r²SCANh predicts that AgPaTe3 (Cmcm) has a formation energy of -0.76 eV atom⁻¹. r²SCAN+rVV10 predicts that trigonal CuZrTe2 (P3m1) has a formation energy of -0.58 eV atom⁻¹. DFT-PBEsol predicts that tetragonal NdRhIn5 (P4/mmm) has a formation energy of -0.50 eV atom⁻¹. DFT-r2SCAN predicts that orthorhombic CeIr2B2 (Fddd) has a formation energy of -0.83 eV atom⁻¹. DFT-r2SCAN gives tetragonal Ho2NiTe2 (P-4m2) a formation energy of -1.09 eV atom⁻¹. optB86b-vdW gives 2H-niobium(IV) selenide a formation energy of -0.88 eV atom⁻¹. r²SCAN+rVV10 gives tetragonal IrTlGe (P4/nmm) a formation energy of -0.06 eV atom⁻¹. r²SCAN+rVV10 predicts that orthorhombic Ta3SnB (Cmcm) has a formation energy of -0.29 eV atom⁻¹. DFT-r2SCAN gives rhombohedral MgGaF3 (R3m) a formation energy of -2.88 eV atom⁻¹. HSE06+D3 predicts that rhombohedral zinc silicofluoride (R-3) has a formation energy of -3.02 eV atom⁻¹. r²SCAN+rVV10 gives B2 TiPt (Pm-3m) a formation energy of -0.82 eV atom⁻¹. DFT-PBE gives LiTiO2 (I41/amd) a formation energy of -2.63 eV atom⁻¹. optB86b-vdW predicts that BaBi2O6 (P-31m) has a formation energy of -1.49 eV atom⁻¹. DFT-PBE gives orthorhombic ordered Ba0.5Ca0.5Sn (Pmmn) a formation energy of -0.67 eV atom⁻¹. DFT-r2SCAN predicts that SrPr3Ni4 (P21/m) has a formation energy of -0.16 eV atom⁻¹. DFT-r2SCAN predicts that tetragonal BaLu3Ir4 (P4/mmm) has a formation energy of -0.69 eV atom⁻¹. DFT-r2SCAN gives orthorhombic MgNiCu (Imma) a formation energy of -0.13 eV atom⁻¹. DFT-r2SCAN predicts that FeCo2Si6 (Immm) has a formation energy of -0.29 eV atom⁻¹. DFT-r2SCAN predicts that rhombohedral RuSi51 (R3) has a formation energy of 0.02 eV atom⁻¹. r²SCAN+rVV10 predicts that Cs3SbTe4 (P1) has a formation energy of -0.83 eV atom⁻¹. r²SCAN+rVV10 gives Ba2AuO2I (C2/m) a formation energy of -2.06 eV atom⁻¹. DFT-r2SCAN predicts that monoclinic TaMo7N12 (Cm) has a formation energy of -0.56 eV atom⁻¹. HSE06+D3 predicts that monoclinic Tl2Cu2GeS4 (C2) has a formation energy of -0.39 eV atom⁻¹. DFT-r2SCAN gives β-ZrNiH (Cmcm) a formation energy of -0.46 eV atom⁻¹.